We ran r2SCAN+rVV10 on the (101) surface of Rb2PdBr4Cl2 [I4/mmm] (5.9 Å film) and found that its surface energy is 0.17 J/m². When the (110) facet of Mg₄Rh₅Ge [P4/mmm] (8.6 Å slab) is calculated with BLYP (remark: doubtful: it includes the strain energy of another functional's geometry), the surface energy is 1.07 J/m².